{"compound": "bare α-Al2O3(0001)", "system": "Cl atom (in Cl2Si; bonded to Si, and to Al of the surface; Cl-Si 2.17 Å, Cl-surface Al 2.39 Å) of the adsorbed product of the step SiCl3* → SiCl2* + Cl* (earlier: Si2Cl6 dissociates at its bond to SiCl3; SiCl3 = trichlorosilyl), coverage 0.73 per nm²", "method": "HSE06 ΔSCF on r2SCAN+rVV10 geometries", "remark": "its lab check passed, but had no case like this; the product may have lower forms", "core-level Cl 2p3/2 binding energy (from the vacuum level of the adsorbate-free surface, calibrated to one measured line) [eV]": 205.97}
{"compound": "V3Si", "space_group": "Pm-3n", "system": "randomly placed V vacancies, 6.2 per 100 lattice sites, or 8% of the V sites, begun with parallel moments", "method": "r2SCAN on PBEsol geometries", "remark": "this functional tends to overestimate metals' moments", "density of states at the Fermi level [states/(eV atom)]": 0.98}
{"compound": "A-type lanthanum oxide", "system": "N–N complex (N_{O}–N_{O}), charge -1, spin 1/2, on the O site with 6 La at a mean 2.73 Å and the O site with 4 La at a mean 2.39 Å, about Cs symmetry, nucleus: La with 6 O at 2.37 to 2.80 Å and 1 N at 2.74 Å, 2.74 Å from the atom with the most spin", "method": "HSE", "remark": "this charge is never the stable one", "net spin on the atom (in its Voronoi cell) [electrons]": -0.005, "net p spin on the atom (in its PAW sphere) [electrons]": -0.001, "net d spin on the atom (in its PAW sphere) [electrons]": -0.003, "net f spin on the atom (in its PAW sphere) [electrons]": -0.001}
{"compound": "bare Al(111)", "system": "Al atom (in CH3Al; bonded to C, and to 3 Al of the surface) of the adsorbed product of the step AlMe2* → AlMe* + Me* (earlier: AlMe3 monomer dissociates at its bond to Me), coverage 0.91 per nm²", "method": "PBEsol ΔSCF on r2SCAN+rVV10 geometries", "remark": "not checked against measurements; the product may have lower forms", "core-level Al 2p3/2 binding-energy shift (relative to Al bonded to 3 C in gaseous AlMe3, after adding the adsorbate-free surface's work function) [eV]": -2.68}
{"compound": "gas-phase insertion reaction of SiF₂ with SiH(CH₃)₃ giving CH₃SiH(CH₃)SiF₂CH₃", "method": "transition-state theory with Eckart tunneling on ωB97M-V//ωB97X-D3(BJ)", "remark": "this method missed its lab check on rates; may be far slower at low pressure", "log10 of the rate constant in cm³ molecule⁻¹ s⁻¹ (100 °C, high-pressure limit)": -34.4, "log10 of the rate constant in cm³ molecule⁻¹ s⁻¹ (200 °C, high-pressure limit)": -30.2, "log10 of the rate constant in cm³ molecule⁻¹ s⁻¹ (300 °C, high-pressure limit)": -27.5, "log10 of the rate constant in cm³ molecule⁻¹ s⁻¹ (400 °C, high-pressure limit)": -25.6}
{"compound": "gaseous B(CF3)3", "system": "name: tris(trifluoromethyl)borane", "method": "binary-encounter-Bethe (BEB) theory on G0W0 levels//ωB97X-D3(BJ)", "remark": "not checked against measurements", "electron-impact ionization rate coefficient (Maxwellian electrons, kT = 2 eV) [m³/s]": 2.8e-17, "electron-impact ionization rate coefficient (Maxwellian electrons, kT = 3 eV) [m³/s]": 5.1e-16, "electron-impact ionization rate coefficient (Maxwellian electrons, kT = 5 eV) [m³/s]": 6.6e-15, "electron-impact ionization rate coefficient (Maxwellian electrons, kT = 10 eV) [m³/s]": 5.8e-14}
{"compound": "H-terminated (111) face of diamond, one H on every top C atom", "system": "ordered monolayer of the alkyne C12H5F17 (C-H* + R-C≡CH → C-CH=CHR*, R = 1H,1H,2H,2H-perfluorodecyl), 2.61 molecules per square nanometre, with 1 in the computational cell", "method": "rev-vdW-DF2", "remark": "this kind of calculation missed its lab check; such tilts were far too large", "tilt of the tails from the surface normal [degrees]": 51}
{"compound": "the aqueous cleavage of the Si-C bond of SiF3-CH2NH2 (a cluster model of a low-k film, as made or after a plasma) by F⁻", "system": "3 further explicit waters, etchant at 1 mol/L, associative path", "method": "DLPNO-CCSD(T)/CBS//B3LYP-D4 plus ωB97M-V/SMD solvation", "remark": "this method missed its lab check; the change with temperature is unreliable", "log10 of the Eyring rate per bond in s⁻¹ (80 °C, 1 mol/L of etchant)": -4.4}
{"compound": "the reaction Ti(CH3)Cl3* → Ti(CH3)Cl2* + Cl* on Al-terminated γ-TiAl(110) precovered with 8.8 H per nm²", "system": "1.37 nm² cell", "method": "RPBE//rev-vdW-DF2", "activation barrier from the adsorbed reactant [eV]": 0.37, "energy of the transition state relative to the gas-phase reactant [eV]": -0.99, "energy of the transition state less that on the clean surface, both relative to the gas [eV]": -0.28}
{"compound": "Si(111) surface with each topmost Si atom bonded to one H atom", "system": "etch step (*Si)SiBr3 + H(g) → *Si• + SiHBr3(g) (H• breaking the last Si-Si back bond), 1.15 nm² surface cell", "method": "r2SCAN+rVV10", "change in the cell's outward dipole (after the step, with any gaseous product gone, from the surface before the step) [e Å]": 0.17}
{"compound": "Os2Al3", "space_group": "I4/mmm", "system": "free-standing 1.1 nm thick (110) film, 5 atomic layers", "method": "PBEsol + non-self-consistent spin-orbit coupling on rescaled r2SCAN geometries", "density of states at the Fermi level [states/(eV atom)]": 0.755}
{"compound": "reaction NH* → H* + N* on Al/Co-terminated CoAl(110) precovered with 6.6 Al(CH3) per nm²", "system": "surface cell area 0.91 nm²", "method": "harmonic transition-state theory on RPBE//rev-vdW-DF2", "remark": "an adsorbed state may be short-lived; the barrier may be too high, as the path starts above the reactants' lowest state; the layer rearranges into a higher form than its reference, and a lower one may exist", "log10 of the forward rate constant in s⁻¹ (200 °C)": -7.2, "log10 of the forward rate constant in s⁻¹ (300 °C)": -3.6, "log10 of the forward rate constant in s⁻¹ (400 °C)": -1.0}
{"compound": "amorphous Ga-Zn oxide (Ga:Zn = 2:1)", "system": "O atom (bonded to 1 Ga and 2 Zn; 2.68 Å from the defect) at interstitial H (charge -1; as a hydroxyl; nearest metals Zn at 2.2 Å, Zn at 2.5 Å, Ga at 2.5 Å, Ga at 2.7 Å and Ga at 2.7 Å)", "method": "r²SCAN", "remark": "such values missed their lab check; a learned potential made the glass; the structure isn't a minimum in HSE06; metals trap two of the electrons; includes a lasting rearrangement of the glass", "quadrupole coupling C_Q of ¹⁷O [MHz]": 4.62, "field-gradient asymmetry η": 0.51}
{"compound": "barium-doped Hf₀.₂₅Zr₀.₇₅O₂, antipolar orthorhombic phase (Pbca), 3.12% of cation sites doped, 1.56% of oxygen sites vacant as compensation", "system": "σ = 0, single SQS configuration, Zr₂₄Hf₇BaO₆₃", "method": "r²SCAN", "remark": "not checked against measurements", "energy relative to the polar Pca21 phase [meV per formula unit]": -12.4}
{"compound": "gaseous CBr2I", "system": "name: dibromoiodomethyl radical", "method": "G0W0@ωB97X-D3(BJ)//ωB97X-D3(BJ)", "remark": "not checked against measurements", "binding energy of occupied level 13 (counted from the highest, with levels of like energy grouped) [eV]": 18.3, "binding energy of occupied level 14 (counted from the highest, with levels of like energy grouped) [eV]": 19.0, "binding energy of occupied level 15 (counted from the highest, with levels of like energy grouped) [eV]": 22.6, "binding energy of occupied level 16 (counted from the highest, with levels of like energy grouped) [eV]": 24.9, "binding energy of occupied level 17 (counted from the highest, with levels of like energy grouped) [eV]": 26.8}
{"compound": "a single Pd adatom at a B step (with a triangular microfacet) of Rh(111)", "method": "transition-state theory on RPBE with PBEsol's prefactor", "remark": "the same calculation in r2SCAN+rVV10 missed its lab check on barriers", "rate per path of hopping along the step's foot (25 °C) [s⁻¹]": 5500, "rate per path of hopping along the step's foot (100 °C) [s⁻¹]": 280000, "rate per path of hopping along the step's foot (250 °C) [s⁻¹]": 2.6e+07, "rate per path of hopping along the step's foot (400 °C) [s⁻¹]": 3.1e+08}
{"compound": "amorphous InGaZnO4 with 6.9 OH per nm²", "system": "band of the skeletal bend at OH bonded to Ga and In (mixed with the skeletal bend at C bonded to three C and N; In-O stretch of OH bonded to Ga and In; one mode per cell) at the reacting site before the step O-H* + O-SiH2(NHtBu)* → (O)2SiH2* + tBuNH2 (earlier: SiH2(NHtBu)2 binds at O-H and loses NHtBu as tBuNH2), 1.2 nm² cell", "method": "rev-vdW-DF2", "remark": "such values missed their lab check in r2SCAN+rVV10; one small patch, and a learned potential made the glass; less sure, as it couples to atoms that were held", "harmonic wavenumber [cm-1]": 354}
{"compound": "3C-silicon carbide", "system": "Mn in an interstitial position, q = +1", "method": "GGA-PBEsol", "on-site force constant of Mn (in any direction) [eV/Å²]": 36.1}
{"compound": "a-In-Ga-O (cation ratio In:Ga = 3:1)", "system": "Ga atom (neighbours O at 1.85, 1.87, 1.90, 2.00 and 2.03 Å; nearest metal Ga at 2.92 Å; 2.24 Å from the defect) at an O vacancy (charge +2; the missing O was bonded to 3 In and 1 Ga; nearest metals In at 2.2 Å, Ga at 2.2 Å, In at 2.3 Å, In at 2.5 Å and In at 3.3 Å)", "method": "LAK ΔSCF on r2SCAN geometries", "remark": "not checked against measurements; a learned potential made the glass; the structure isn't a minimum in HSE06; without the cell's charged background, about 0.2 eV higher per unit of positive charge", "core-level Ga 2p binding-energy shift (relative to its element's mean in the defect-free film) [eV]": 0.17}
{"compound": "CoTi", "space_group": "Pm3̄m", "system": "interstitial C diffusion, highest saddle point for 3D diffusion, C coordinated by 3 Co and 4 Ti, host Co displaced from lattice sites", "method": "r²SCAN", "remark": "run without spin, though r2SCAN and PBEsol would make the crystal ferromagnetic", "vibrational energy ħω of C in the fixed host (lower of two modes across the path) [meV]": 62, "vibrational energy ħω of C in the fixed host (higher of two modes across the path) [meV]": 83}
{"compound": "SrO-terminated tetragonal SrTiO₃(001), initially bare, with 0.8 O per nm² each replaced by 2 Cl", "system": "1.21 nm² surface cell", "method": "r2SCAN+rVV10", "remark": "from a provisional projection", "mean ICOHP of the intact back bonds to O before the modification (surface Sr bonded to 1 Cl of the added atoms) [eV]": -0.62, "mean ICOHP of the intact back bonds to O after the modification (surface Sr bonded to 1 Cl of the added atoms) [eV]": -0.61}
{"compound": "wurtzite-type ZnO(0001) capacitor with N-terminated VN(111) electrodes at zero bias", "system": "thickness 8 cation planes, B1-VN strained in plane to the ferroelectric, atomically sharp interfaces, monodomain", "method": "r2SCAN+rVV10", "remark": "not checked against measurements", "mean out-of-plane polar cation-anion offset in the bulk [Å]": 0.63}
{"compound": "low quartz (silica)", "system": "P–Hf complex (P_{Si}–Hf_{Si}), charge 0, spin 1/2, about C1 symmetry, nucleus: O with 1 Si at 1.62 Å and 1 P at 1.65 Å, 1.65 Å from the atom with the most spin", "method": "PBEsol on HSE06 geometries", "remark": "this charge is never the stable one", "isotropic ¹⁷O hyperfine coupling a [MHz]": -171, "axial ¹⁷O hyperfine coupling b (A∥ = a + 2b) [MHz]": -21.0, "quadrupole coupling eQVzz/h of ¹⁷O [MHz]": -6.12, "net spin on the atom (in its Voronoi cell) [electrons]": 0.142}
{"compound": "cobalt (Co)", "space_group": "Fm3̄m", "system": "freestanding 3 nm thick membrane with (111) surface orientation, made, 15-layer slab at 300 K, current in the [101̄] direction, from site projections within atomic spheres", "method": "GGA-PBEsol", "share of the ballistic conductance (layer 1 from the top) [%]": 6.5, "share of the ballistic conductance (layer 2 from the top) [%]": 5.5, "share of the ballistic conductance (layer 3 from the top) [%]": 7.2, "share of the ballistic conductance (layer 4 from the top) [%]": 6.5, "share of the ballistic conductance (layer 5 from the top) [%]": 7.2, "share of the ballistic conductance (layer 6 from the top) [%]": 6.7}
{"compound": "w-aluminum nitride", "system": "H–Ge complex (Hᵢ–Ge_{Al}), charge -1, spin 1/2, about Cs symmetry, nucleus: Ge with 1 H at 1.66 Å and 3 N at 2.01 to 2.10 Å, part of the defect and with the most spin", "method": "HSE", "remark": "this charge is never the stable one", "quadrupole coupling eQVzz/h of ⁷³Ge [MHz]": 29.9, "field-gradient asymmetry η": 0.65, "net spin on the atom (in its Voronoi cell) [electrons]": 0.300, "net s spin on the atom (in its PAW sphere) [electrons]": 0.259, "net p spin on the atom (in its PAW sphere) [electrons]": 0.030, "net d spin on the atom (in its PAW sphere) [electrons]": -0.002}
{"compound": "a 3-atom Cu cluster on bare InP(110)", "system": "lowest form found, unreacted with the surface", "method": "r2SCAN+rVV10", "remark": "this method missed its lab check; an atom lies within the surface; may include a change of the surface itself; includes the cost of raising sunken adatoms to the surface; the intact adatom is only metastable; rests on an intact structure that is metastable against reacting with the surface; the flat form isn't level", "binding energy per atom against isolated adatoms (positive if bound) [eV]": 0.41}
{"compound": "reaction Ni(CH2CHCH2)(Cp)* → Ni(cyclo[CCHCHCHCH])(CH2CHCH2)* + H* on Ni-terminated δ-Ni2Si(100) (axes b < a < c) precovered with 2.9 N(CH3)2 per nm²", "system": "surface cell area 1.05 nm²", "method": "rev-vdW-DF2", "remark": "this method missed its lab check on clean surfaces' barriers; the layer rearranges into a higher form than its reference, and a lower one may exist; it binds differently on the clean surface", "energy of the transition state less that on the clean surface, both relative to the gas [eV]": 1.42}
{"compound": "Pt atom occupying an Ta site in amorphous Ta₄N", "system": "averaged over sites", "method": "r²SCAN", "remark": "not checked against measurements; a learned potential made the glass; sites were chosen for an easy hop of the host's atom", "binding energy to a neighbouring Ta vacancy (positive if they attract) [eV]": -0.05, "barrier to hop into a neighbouring Ta vacancy [eV]": 1.37, "activation energy of the vacancy hop relative to Ta's own (barrier difference less binding) [eV]": 0.51}
{"compound": "the reaction Ir(CO)2* → Ir(CO)* + CO* on Ir(100)", "method": "RPBE//rev-vdW-DF2", "remark": "this method puts whole depositions too far uphill", "reaction energy (each species adsorbed separately) [eV]": -0.19}
{"compound": "3-atom Mn cluster on bare β-Mo₂N(001)", "system": "lowest-energy flat-lying configuration", "method": "GGA-PBEsol", "shortest Mn-Mn distance within the cluster [Å]": 2.58, "shortest distance to a surface N atom [Å]": 1.89, "net Bader charge on the cluster [e]": 0.44, "net Hirshfeld spin moment on the cluster [μB]": 3.6, "adhesion energy against the free cluster frozen in this shape (positive if bound) [eV]": 8.63}
{"compound": "a-In-Zn-O (cation ratio In:Zn = 2:1)", "system": "O atom (bonded to 3 In and 1 Zn; 1.78 Å from the defect) at interstitial H (charge -1; as a hydroxyl; nearest metals Zn at 2.4 Å, In at 2.6 Å, In at 2.7 Å, Zn at 2.8 Å and In at 2.9 Å)", "method": "r²SCAN", "remark": "not checked against measurements; a learned potential made the glass; it may ionize in a larger cell; metals trap two of the electrons, and in HSE06 such forms are almost never as stable as charge +1; includes a lasting rearrangement of the glass; without the cell's charged background, about 0.2 eV higher per unit of positive charge; with the core hole its sign may differ", "initial-state O 1s binding-energy shift (relative to its element's mean in the defect-free film) [eV]": -0.03, "initial-state O 1s binding-energy shift (relative to the same atom without the defect) [eV]": 0.20}
{"compound": "(111) CaF₂ surface", "system": "ligand transfer F* + HCl → Cl* + HF, which hands Cl to a top Ca atom (originally bonded to 7 F), 1.52 nm² surface cell", "method": "transition-state theory on RPBE//r2SCAN+rVV10", "remark": "r2SCAN+rVV10 missed its lab check on barriers; a higher saddle may lie on the way", "log10 of the rate of crossing the barrier in s⁻¹ (from the gas at 1 Torr, per free site, 150 °C)": -0.2, "log10 of the rate of crossing the barrier in s⁻¹ (from the gas at 1 Torr, per free site, 250 °C)": 0.3, "log10 of the rate of crossing the barrier in s⁻¹ (from the gas at 1 Torr, per free site, 350 °C)": 0.7}